DFT results

formula & space group & theory & formation energy [eV/atom] \\
\hline
InSbS$_3$ & R3m, no. 160 & r2SCAN+rVV10 & -0.5 \\
BaTi$_4$V$_6$O$_{24}$ & R$\bar{3}$, no. 148 & r2SCAN+U & -2.8 \\
Zn$_4$Sn$_3$O$_{10}$ & P$\bar{1}$, no. 2 & r2SCAN & -1.7 \\
LiGaMo$_4$O$_8$ & F$\bar{4}$3m, no. 216 & r2SCAN & -1.9 \\
SnTa$_2$O$_6$ & C2/c, no. 15 & r2SCAN & -2.7 \\
CaBeGe & P6$_3$/mmc, no. 194 & r2SCAN & -0.5 \\
ordered RaHf$_{0.5}$Ti$_{0.5}$O$_3$ & Fm$\bar{3}$m, no. 225 & HSE06 & -3.2 \\
Y$_2$Cr$_2$O$_7$ & I4$_1$/a, no. 88 & r2SCAN+U & -3.0 \\